Formula	Symmetry	Functional	Result
triclinic Lu4Zr3O12	P1	r2SCAN	second-order elastic constant C44 88.5 GPa; second-order elastic constant C55 98.8 GPa; second-order elastic constant C66 92.8 GPa; second-order elastic constant C14 -11.9 GPa; second-order elastic constant C15 5.1 GPa; second-order elastic constant C16 -3.9 GPa
hexagonal La3AlVSe7	P6_3	r²SCAN+rVV10	second-order elastic constant C11 90.8 GPa; second-order elastic constant C12 26.0 GPa; second-order elastic constant C13 46.1 GPa; second-order elastic constant C33 62.8 GPa; second-order elastic constant C44 34.2 GPa
Ca[B(OH)4]2	P-1	r²SCAN+rVV10	second-order elastic constant C24 -7.2 GPa; second-order elastic constant C25 4.7 GPa; second-order elastic constant C26 3.3 GPa; second-order elastic constant C34 -7.9 GPa; second-order elastic constant C35 -4.0 GPa; second-order elastic constant C36 -4.8 GPa
monoclinic Ba2SnBiP	P2_1/m	r²SCAN+rVV10	second-order elastic constant C11 39.0 GPa; second-order elastic constant C12 19.2 GPa; second-order elastic constant C13 22.1 GPa; second-order elastic constant C22 49.7 GPa; second-order elastic constant C23 21.1 GPa; second-order elastic constant C33 37.0 GPa
cubic MgRh2Se4	Fd-3m	r2SCAN	second-order elastic constant C11 118 GPa; second-order elastic constant C12 73.7 GPa; second-order elastic constant C44 40.0 GPa
AuNbS2	P63/mmc	r2SCAN	second-order elastic constant C11 163 GPa; second-order elastic constant C12 47.5 GPa; second-order elastic constant C13 79.2 GPa; second-order elastic constant C33 405 GPa; second-order elastic constant C44 26.8 GPa
LaIrPtIn5	Imm2	r2SCAN	second-order elastic constant C44 37.1 GPa; second-order elastic constant C55 34.7 GPa; second-order elastic constant C66 44.7 GPa
orthorhombic Nb6SnSb	Amm2	r2SCAN	second-order elastic constant C11 282 GPa; second-order elastic constant C12 153 GPa; second-order elastic constant C13 78.5 GPa; second-order elastic constant C22 212 GPa; second-order elastic constant C23 127 GPa; second-order elastic constant C33 261 GPa